Computed values

2H beta-gallium selenide, under +3.38% shear between [1-100] and [0001] by PET-OMat-S+D3(BJ) (machine-learned potential) -> energy relative to the unstrained cell 0.705 meV/atom, shear stress 0.257 GPa
CdMgS2 (R3m, No. 160), under biaxial strain of +1.5% in the (10-10) plane by DFT-PBEsol -> static dielectric constant 8.1
As2In4NP (R3m, No. 160) by DFT-r2SCAN -> density of states within about 0.2 eV of the Fermi level 0.074 states/eV per atom
chalcopyrite copper aluminum diselenide (I-42d, No. 122), under biaxial strain of -1.5% in the (001) plane by DFT-PBEsol -> lowest optical phonon at the zone centre (negative if imaginary) 62.13 cm⁻¹